Calculated properties

Calculations on the reaction of the silicon oxynitride model cluster Si(OSiH3)(NH2)2-NHSiH3 with HF and H3O⁺ in water to break the Si–N bond (microsolvated by 3 additional H2O, c(preassociated etchant) = 1 mol/L, competing associative path, not the lowest path found) with ωB97M-V/C-PCM//B3LYP-D4 (remark: this method missed its lab check; ωB97M-V's Si-N barriers are far below those from measured etch rates) yield an effective activation Gibbs energy at 25 °C (maximum rise above the lowest preceding minimum, reactants included) of 28.0 kJ/mol.

Calculations on the aqueous cleavage of the Si-Sb bond of SiH2(OH)-SbH2 (a cluster model of antimony-doped silicon) by water (neat H₂O, direct path not via an adduct, 3 added explicit H₂O) with LC-ωPBE-D3(BJ)/SMD//B3LYP-D4 (remark: this method missed its lab check) yield an effective activation Gibbs energy at 25 °C (maximum rise above the lowest preceding minimum, reactants included) of 66.2 kJ/mol and a lg(k/s⁻¹) per bond from Eyring theory in pure H2O at 25 °C of 1.2.

With r2SCAN-D4/SMD//B3LYP-D4, we obtain for aqueous-phase Ge–O bond cleavage by H2O in the Ge(OH)2F-OSiH3 model cluster for the oxide of SiGe (extra explicit H2O: 3, medium: pure water, mechanism: associative) (remark: this method missed its lab check) an effective activation Gibbs energy at 25 °C (maximum rise above the lowest preceding minimum, reactants included) of 30.2 kJ/mol and a lg(k/s⁻¹) per bond from Eyring theory in pure H2O at 25 °C of 7.5.

Calculations on the Si-H cleavage reaction between the OH⁻ anion and SiGe in aqueous media (cluster model: Si(GeH3)(SiH3)2-H) (with 3 extra explicit water molecules and 1 M etchant, via an associative route) with ωB97M-V/SMD//B3LYP-D4 (remark: this method missed its lab check) yield an effective activation Gibbs energy at 25 °C (maximum rise above the lowest preceding minimum, reactants included) of 77.6 kJ/mol, a per-bond log10 TST rate (rate in s⁻¹) for 1 M etchant at T = 25 °C of -0.8 and a per-bond log_10(k_TST/L mol⁻¹ s⁻¹) at 25 °C in the dilute limit of -0.8.